Simulation summary

With DFT-r2SCAN, we obtain for AlGaPt (No. 166) a density of 9.36 g/cm³, an energy above competing phases of 4 meV/atom, a cohesive energy of 4.84 eV/atom and a states at Fermi level of 0.36 per eV per atom.

Calculations on Rh$_{2}$YSb (No. 225) with DFT-r2SCAN yield a volume of 18.1 Å³/atom.

With r2SCAN+rVV10, we obtain for ScLiCs2Br6 (R-3m, #166) a volume of 31.4 Å³/atom.

With r2SCAN with spin-orbit coupling, ΔSCF scaled to measurement, we obtain for HfNa$_{2}$O$_{3}$ (No. 12) an energy of Bi³⁺'s A band in absorption of 3.84 eV.

With DFT-PBE, we obtain for InPtLa$_{2}$(110) surface (No. 225) a surface energy of 0.38 J/m2.

With DFT-r2SCAN, we obtain for pyrochlore Ta$_{2}$Ca$_{2}$O$_{7}$ a formation energy of -3.31 eV/atom.

Calculations on Ga$_{3}$Pt$_{2}$ (No. 164) with r2SCAN+rVV10 yield a formation energy of -0.63 eV/atom.

With vdW-DF-cx, we obtain for LaTlOF$_{2}$ (No. 129) a density of 7.34 g/cm³ and an energy above competing phases of 69 meV/atom.

With DFT-r2SCAN, we obtain for SrBa$_{2}$TeO$_{6}$ (No. 12) an electronic permittivity of 3.63, a lowest optical vibration at Γ of 45 cm⁻¹ and a highest vibration at Γ, with the longitudinal shift of 727 cm⁻¹.

Calculations on ThRa$_{2}$O$_{4}$ (No. 55) with DFT-r2SCAN yield a magnetic moment of 0.00 μB/atom.

Calculations on H$_{i}$ in fluorite-type NiSi$_{2}$ with DFT-PBE yield a binding energy of one added H atom of -1.55 eV, a volume that one added H atom takes up of 4.0 Å³ and a change of the cell's net moment with one H atom added of 0.00 μB.

With DFT-r2SCAN, we obtain for VZrGe (No. 139) a magnetic moment of 0.00 μB/atom.

With PBEsol, we obtain for Si: silicon with 1 Ga added and 3 Si removed, structure 998627 an energy from the start of -0.52 eV.

With DFT-r2SCAN, we obtain for HfO2: monoclinic HfO2 with 3 O added, in charge state −2, structure bb3a27 an energy from the start of -0.69 eV.

With DFT-r2SCAN, we obtain for AlRu$_{2}$Th$_{2}$(112) surface (No. 71) a work function of 3.39 eV.

With r2SCAN+rVV10, we obtain for BiSiI (No. 156) a volume of 35.0 Å³/atom.